1. (101) face of α-cristobalite (SiO$_{2}$) bearing 4.9 single silanol groups per square nanometer, MoCl5 adsorbed, 1.63 nm² supercell: transition-state theory on optB88-vdW//r2SCAN+rVV10 (remark: not checked against measurements; includes a surface proton's move) Arrhenius activation energy for molecular desorption (250 °C) 1.05 eV, log10 k$_{des}$ (k$_{des}$ in s⁻¹) for desorption of the intact molecule at 150 °C 6.2, log10 k$_{des}$ (k$_{des}$ in s⁻¹) for desorption of the intact molecule at 250 °C 8.6, log10 k$_{des}$ (k$_{des}$ in s⁻¹) for desorption of the intact molecule at 350 °C 10.2, log10 k$_{des}$ (k$_{des}$ in s⁻¹) for desorption of the intact molecule at 450 °C 11.4
2. bare Ru(0001) slab, tricarbonyl(trimethylenemethane)ruthenium adsorbed on a full inhibitor layer of aniline (bound by aniline → C6H6N* + ½ H2; 1.9 per nm²), 1.57 nm² supercell: transition-state theory on r2SCAN+rVV10 (remark: not checked against measurements; with estimated vibrations) Arrhenius activation energy for molecular desorption (250 °C) 3.85 eV, base-10 logarithm of the Arrhenius A factor for non-dissociative desorption in s⁻¹ at 250 °C 18.2, log10 k$_{des}$ (k$_{des}$ in s⁻¹) for desorption of the intact molecule at 150 °C -27.7, log10 k$_{des}$ (k$_{des}$ in s⁻¹) for desorption of the intact molecule at 250 °C -18.9, log10 k$_{des}$ (k$_{des}$ in s⁻¹) for desorption of the intact molecule at 350 °C -12.9
3. bare W(110), WCl5 adsorbed on a full inhibitor layer of aniline (bound by aniline → C6H6N* + ½ H2; 2.0 per nm²), 1.48 nm² cell: transition-state theory on rev-vdW-DF2//r2SCAN+rVV10 (remark: not checked against measurements; the inhibitors move aside, over an unknown barrier; with estimated vibrations) Arrhenius activation energy for molecular desorption (400 °C) 3.99 eV, log10 k$_{des}$ (k$_{des}$ in s⁻¹) for desorption of the intact molecule at 250 °C -20.9, log10 k$_{des}$ (k$_{des}$ in s⁻¹) for desorption of the intact molecule at 400 °C -12.3, log10 k$_{des}$ (k$_{des}$ in s⁻¹) for desorption of the intact molecule at 550 °C -6.9
4. amorphous Si$_{3}$N$_{4}$ film surface with NH$_{2}$ and NH site densities of 4.3 and 4.3 nm⁻², respectively, bis(ethylcyclopentadienyl)ruthenium adsorbed on a full inhibitor layer of butylamine (bound by BuNH2 → C4H11N*; 1.7 per nm²), 1.16 nm² supercell: transition-state theory on optB88-vdW//r2SCAN+rVV10 (remark: not checked against measurements; one patch of a glass that a learned potential made; the reference layer relaxed to a lower form; the slab has a lower form; with estimated vibrations) Arrhenius activation energy for molecular desorption (250 °C) 1.26 eV, log10 k$_{des}$ (k$_{des}$ in s⁻¹) for desorption of the intact molecule at 150 °C 3.3, log10 k$_{des}$ (k$_{des}$ in s⁻¹) for desorption of the intact molecule at 250 °C 6.1, log10 k$_{des}$ (k$_{des}$ in s⁻¹) for desorption of the intact molecule at 350 °C 8.1
5. amorphous Al$_{2}$O$_{3}$ surface with an OH density of 7.2 nm⁻², MoOF4 adsorbed on a full inhibitor layer of acetic acid (bound by AcOH + OH* → C2H3O2* + H2O; 5.4 per nm²), less one molecule per cell,, 1.11 nm² supercell: transition-state theory on HSE06-D3(BJ)//r2SCAN+rVV10 (remark: not checked against measurements; a better pose may have been missed; one patch of a glass that a learned potential made; the reference layer relaxed to a lower form; the slab has a lower form; with estimated vibrations) Arrhenius activation energy for molecular desorption (400 °C) 1.01 eV, log10 k$_{des}$ (k$_{des}$ in s⁻¹) for desorption of the intact molecule at 250 °C 8.3, log10 k$_{des}$ (k$_{des}$ in s⁻¹) for desorption of the intact molecule at 400 °C 10.5, log10 k$_{des}$ (k$_{des}$ in s⁻¹) for desorption of the intact molecule at 550 °C 11.8
6. bare TiN(100), MoOCl4 adsorbed on a full inhibitor layer of butanethiol (bound by BuSH → C4H9S* + ½ H2; 5.6 per nm²), less one molecule per cell,, 1.78 nm² cell: transition-state theory on optB88-vdW//r2SCAN+rVV10 (remark: not checked against measurements; it binds more strongly between the inhibitors; rates may be too high at low temperature; the adsorbed precursor is ionized, so this holds only at about one per cell; the reference layer relaxed to a lower form; with estimated vibrations) Arrhenius activation energy for molecular desorption (400 °C) 1.19 eV, log10 k$_{des}$ (k$_{des}$ in s⁻¹) for desorption of the intact molecule at 250 °C 5.1, log10 k$_{des}$ (k$_{des}$ in s⁻¹) for desorption of the intact molecule at 400 °C 7.7, log10 k$_{des}$ (k$_{des}$ in s⁻¹) for desorption of the intact molecule at 550 °C 9.3
7. bare Mo(110), HfCl4 adsorbed on a full inhibitor layer of aniline (bound by aniline → C6H6N* + ½ H2; 2.6 per nm²), less one molecule per cell,, 1.54 nm² cell: transition-state theory on r2SCAN+rVV10 (remark: not checked against measurements; with estimated vibrations) Arrhenius activation energy for molecular desorption (250 °C) 2.79 eV, base-10 logarithm of the Arrhenius A factor for non-dissociative desorption in s⁻¹ at 250 °C 17.1, log10 k$_{des}$ (k$_{des}$ in s⁻¹) for desorption of the intact molecule at 150 °C -16.2, log10 k$_{des}$ (k$_{des}$ in s⁻¹) for desorption of the intact molecule at 250 °C -9.8, log10 k$_{des}$ (k$_{des}$ in s⁻¹) for desorption of the intact molecule at 350 °C -5.5
8. chlorinated ($\bar{1}$11) surface of monoclinic HfO$_{2}$ with terminal and bridging Cl coverages of 2.3 and 6.9 nm⁻², respectively, HfCl4 adsorbed, 1.31 nm² supercell: transition-state theory on r2SCAN+rVV10 (remark: not checked against measurements; includes the strain of a crowded layer) Arrhenius activation energy for molecular desorption (250 °C) 0.43 eV, base-10 logarithm of the Arrhenius A factor for non-dissociative desorption in s⁻¹ at 250 °C 16.3, log10 k$_{des}$ (k$_{des}$ in s⁻¹) for desorption of the intact molecule at 150 °C 11.1, log10 k$_{des}$ (k$_{des}$ in s⁻¹) for desorption of the intact molecule at 250 °C 12.1, log10 k$_{des}$ (k$_{des}$ in s⁻¹) for desorption of the intact molecule at 350 °C 12.8